First-principles data

formula & space group & lab value & theory & remark & Pugh's ratio B/G & longitudinal wave velocity [km/s] & transverse speed of sound [km/s] & average acoustic velocity [km/s] & θ_Debye [K] & glass limit of κ_lat [W/mK] \\
\hline
Ni₉AlB₈ & Cmcm, #63 & - & r2SCAN meta-GGA & metallic, and in good metals electrons carry most of the heat & 2.54 & 7.43 & 3.77 & 4.23 & 618 & 2.0 \\
KInBr₄ & Pnna, #52 & - & r2SCAN+rVV10 & - & 2.27 & 2.40 & 1.27 & 1.41 & 129 & 0.26 \\
CsBeH₃ & C2/m, #12 & - & r2SCAN meta-GGA & - & 2.07 & 2.77 & 1.50 & 1.68 & 195 & 0.49 \\
Co₂Pd & Pnma, #62 & - & r2SCAN meta-GGA & metallic, and in good metals electrons carry most of the heat & 3.28 & 5.18 & 2.41 & 2.71 & 350 & 1.0 \\
PbSnTe₂ & R-3m, #166 & Pb0.50Sn0.50Te (alloy, NaCl structure, Fm-3m): Debye temperature = 181.7 K (from elastic constants, from room-temperature elastic constants) & r2SCAN+rVV10 & - & 1.53 & 3.41 & 2.01 & 2.23 & 207 & 0.40 \\
KBi(NO₃)Cl₃ & P2₁/c, #14 & - & r2SCAN meta-GGA & - & 2.26 & 2.90 & 1.53 & 1.71 & 186 & 0.44 \\
Mg2InSb2 & P-3m1 & - & r2SCAN+rVV10 & metallic, and in good metals electrons carry most of the heat & 3.80 & 3.41 & 1.51 & 1.70 & 168 & 0.39 \\
Cu₄PbP₁₀ & R3m, #160 & - & r2SCAN meta-GGA & - & 1.44 & 5.74 & 3.44 & 3.81 & 428 & 1.0 \\